When InZnLa₂Se₅ (space group Cmc2₁) is calculated with r2SCAN+rVV10, the ρλ product along the least favorable axis is 55.9 ×10⁻¹⁶ Ω m². When Ir₆RuFe₅ (space group Immm) is calculated with r²SCAN, the ρλ product along the least favorable axis is 17.1 ×10⁻¹⁶ Ω m² and the transport spin polarization is 13 %. We ran r²SCAN on Ag₃Y₂La₃ (space group Immm) and found that its ρλ product along the least favorable axis is 30.7 ×10⁻¹⁶ Ω m². We ran r²SCAN on Ni₂SmB₂ (space group C2/c) and found that its ρλ product along the least favorable axis is 24.0 ×10⁻¹⁶ Ω m². We ran r²SCAN on PtAu8 (space group I4/mmm) and found that its ρλ product along the least favorable axis is 14.2 ×10⁻¹⁶ Ω m². When BiLaSb₂ (space group P4/mmm) is calculated with r2SCAN+rVV10, the ρλ product along the least favorable axis is 11.1 ×10⁻¹⁶ Ω m². When GaNi₂La₃ (space group P2₁/c) is calculated with r²SCAN, the ρλ product along the least favorable axis is 40.1 ×10⁻¹⁶ Ω m². When AuPd₂Sr₅ (space group I4/mcm) is calculated with r²SCAN, the ρλ product along the least favorable axis is 32.9 ×10⁻¹⁶ Ω m². When Pd₆Si₅ (space group P2₁/m) is calculated with r²SCAN, the ρλ product along the least favorable axis is 68.1 ×10⁻¹⁶ Ω m². When Ag4Au4In3 (space group Immm) is calculated with r²SCAN, the ρλ product along the least favorable axis is 14.3 ×10⁻¹⁶ Ω m². When Y5Si2Sb2 (space group Cmce) is calculated with r2SCAN+rVV10, the ρλ product along the least favorable axis is 46.5 ×10⁻¹⁶ Ω m². When Zn₃Pd₆Sc (space group P2₁/m) is calculated with r²SCAN, the ρλ product along the least favorable axis is 31.3 ×10⁻¹⁶ Ω m².